First-principles data

crystal  symmetry  system  functional  remark  density of states within about 0.2 eV of the Fermi energy [states/eV per atom]
TaMo (100) surface  C2/m  7.9 Å film  PBEsol  doubtful  0.773
TiCuSn4 (101) surface  P4/mcc  8.4 Å film  r2SCAN  -  0.642